Computed values

A Zn_Al center in AlGa₃Sb₄ (P4̄3m, no. 215) (site fraction 1/4) was studied in GGA-PBE, where its unit cell dimension a equals 6.205 Å, its average distance from the dopant site to its 4 nearest neighbors equals 2.645 Å and its relative change in volume per atom equals -0.520 %.

An As_Ge center in SnSiGe₂ (I4̄2d, no. 122) (site fraction 1/16) was studied in r²SCAN, where its unit cell dimension a equals 5.873 Å, its lattice parameter c equals 11.50 Å, its average distance from the dopant site to its 4 nearest neighbors equals 2.575 Å and its relative change in volume per atom equals 0.688 %.

Within GGA-PBEsol, MgCdZn6O8 (Cm) is found to have a unit cell dimension a of 10.53 Å, a unit-cell parameter b of 6.555 Å and a lattice parameter c of 7.734 Å.

Within r²SCAN, a Cd_Mg center (next to 3 S and 1 Se) in Mg₂SSe (R3m, no. 160) (site fraction 1/14) is found to have a unit cell dimension a of 4.107 Å, a lattice parameter c of 20.14 Å, an average distance from the dopant site to its 4 nearest neighbors of 2.595 Å and a relative change in volume per atom of 0.767 %.

Within GGA-PBE, Sc₂InN₃ (I4/mmm, no. 139) is found to have a unit cell dimension a of 3.227 Å, a lattice parameter c of 13.80 Å, a crystal density of 5.702 g/cc, a nearest-neighbor distance averaged over all atoms of 2.232 Å and a minimum nearest-neighbour distance of 2.207 Å.

bcc Sr was studied in r²SCAN, where its unit cell dimension a equals 4.807 Å, its crystal density equals 2.620 g/cc, its nearest-neighbor distance averaged over all atoms equals 4.163 Å and its minimum nearest-neighbour distance equals 4.163 Å. In the lab, it shows a = 4.87 Å (β, bcc, above 547 C) and a density of 2.52 g/cm³ (γ, bcc, high-temperature phase, actual measurement temperature unclear).

Within GGA-PBEsol, Cu2CdSnO4 (C2/m) is found to have a unit cell dimension a of 11.76 Å, a unit-cell parameter b of 3.258 Å, a lattice parameter c of 5.913 Å and a cell angle beta (conventional cell) of 100.5 deg.

Within GGA-PBEsol, a Zn_Al center in GaAlAsSb (R3m, no. 160) (site fraction 1/7) is found to have a unit cell dimension a of 4.141 Å, a lattice parameter c of 20.63 Å, an average distance from the dopant site to its 4 nearest neighbors of 2.518 Å and a relative change in volume per atom of -0.675 %.

A sheet of TaNbS₂Te₂ was studied in GGA-PBE, where its unit cell dimension a equals 3.453 Å, its unit-cell parameter b equals 6.028 Å, its nearest-neighbor distance averaged over all atoms equals 2.572 Å, its thickness between the outermost atoms equals 4.019 Å and its average nearest-neighbor distance around S (CN = 3) equals 2.455 Å.

A B_C center (site 8 of 8) in SiC₄ (R3m, no. 160) (site fraction 1/32) was studied in GGA-PBE, where its unit cell dimension a equals 2.772 Å, its lattice parameter c equals 34.51 Å, its average distance from the dopant site to its 4 nearest neighbors equals 1.845 Å and its relative change in volume per atom equals 0.616 %.

Within GGA-PBEsol, a Pb_Ga center (next to 3 As and 1 Sb) in InGa₂AsSb₂ (P3m1, no. 156) (site fraction 1/8) is found to have a unit cell dimension a of 4.378 Å, a lattice parameter c of 10.66 Å, an average distance from the dopant site to its 4 nearest neighbors of 2.854 Å and a relative change in volume per atom of 3.143 %.

A Sb_Mg center in SrMg₂N₂ (P3̄m1, no. 164) (Sb doping level: 12.5%) was studied in GGA-PBE, where its unit cell dimension a equals 3.644 Å, its lattice parameter c equals 6.696 Å, its average distance from the dopant site to its 4 nearest neighbors equals 2.443 Å and its relative change in volume per atom equals 4.914 %.

Within DFT-LDA, Ge substituting for Al in InGaAlAs3 (Pmm2) (1 in 4) is found to have a unit cell dimension a of 4.080 Å, a unit-cell parameter b of 12.31 Å, a lattice parameter c of 5.767 Å, an average distance from the dopant site to its 4 nearest neighbors of 2.485 Å and a relative change in volume per atom of 1.330 %.

CoNiSi₂ (Pmm2, no. 25) was studied in GGA-PBEsol, where its unit cell dimension a equals 2.853 Å, its unit-cell parameter b equals 3.304 Å, its lattice parameter c equals 4.704 Å, its crystal density equals 6.508 g/cc, its nearest-neighbor distance averaged over all atoms equals 2.337 Å and its minimum nearest-neighbour distance equals 2.336 Å.

Within rev-vdW-DF2, GeCr₂SiTe₆ (R3, no. 146) is found to have a unit cell dimension a of 6.850 Å and a lattice parameter c of 20.35 Å.

Within GGA-PBE, a Ta_W center (site 3 of 3) in W₅Ge₂Si₈ (C2/m, no. 12) (Ta doping level: 10%) is found to have a unit cell dimension a of 8.618 Å, a unit-cell parameter b of 3.261 Å, a lattice parameter c of 15.30 Å, an average distance from the dopant site to its 10 nearest neighbors of 2.662 Å and a relative change in volume per atom of 0.724 %.

A Pb_Al center in Ga₃AlP₂As₂ (P1, no. 1) (site fraction 1/4) was studied in r²SCAN, where its unit cell dimension a equals 3.976 Å, its unit-cell parameter b equals 6.880 Å, its lattice parameter c equals 6.864 Å, its average distance from the dopant site to its 4 nearest neighbors equals 2.704 Å and its relative change in volume per atom equals 2.828 %.

A Pb_Al center in Ga₃AlAs₃Sb (Amm2, no. 38) (site fraction 1/4) was studied in r²SCAN, where its unit cell dimension a equals 4.136 Å, its unit-cell parameter b equals 8.255 Å, its lattice parameter c equals 11.69 Å, its average distance from the dopant site to its 4 nearest neighbors equals 2.792 Å and its relative change in volume per atom equals 2.814 %.

Within GGA-PBE, a Pb_Sb center in CaMn₂Sb₂ (P3̄m1, no. 164) (site fraction 1/12) is found to have a unit cell dimension a of 4.444 Å, a lattice parameter c of 7.526 Å, an average distance from the dopant site to its 4 nearest neighbors of 2.767 Å and a relative change in volume per atom of 0.245 %.

Within GGA-PBE, TaNb₃Al₁₂ (Pmmm, no. 47) is found to have a unit cell dimension a of 3.851 Å, a unit-cell parameter b of 7.705 Å and a lattice parameter c of 8.617 Å.

A sheet of GaS was studied in GGA-PBEsol, where its unit cell dimension a equals 3.568 Å and its thickness between the outermost atoms equals 4.610 Å.

Cd₂Sn₂GeO₈ (P1̄, no. 2) was studied in r²SCAN, where its unit cell dimension a equals 3.148 Å, its unit-cell parameter b equals 7.156 Å and its lattice parameter c equals 8.292 Å.

P substituting for S in Pb2SSe (R-3m) (under +1.5% of biaxial strain in the (0001) plane ({111} on the underlying cubic axes), 25% P) was studied in GGA-PBEsol, where its unit cell dimension a equals 4.308 Å, its lattice parameter c equals 20.18 Å, its average distance from the dopant site to its 6 nearest neighbors equals 2.923 Å and its relative change in volume per atom equals -1.329 %.

A Zn_Hg center in defect chalcopyrite HgGa₂S₄ (I4̄, no. 82) (site fraction 1/5) was studied in GGA-PBE, where its unit cell dimension a equals 5.581 Å, its lattice parameter c equals 10.45 Å, its average distance from the dopant site to its 4 nearest neighbors equals 2.384 Å and its relative change in volume per atom equals -1.829 %.